Simulation summary

Sr$_{2}$HfO$_{4}$ (strontium hafnium oxide) (I4$_{1}$/acd, No. 142) by DFT-r2SCAN => mean Bader charge (Sr) 1.59 e, mean Bader charge (Hf) 2.66 e, mean Bader charge (O) -1.46 e